Calculations on the second transition state in the aqueous cleavage of the Si-N bond of Si(NH2)2F-NHSiH3 (a cluster model of silicon nitride) by H3PO4 (4 further explicit waters, etchant at 1 mol/L, associative path; at this point: 2 H transfers) with B3LYP-D4/C-PCM yield a r(Si–N_leaving) of 1.735 Å and an imag. freq. (abs. value) of 290 1/cm.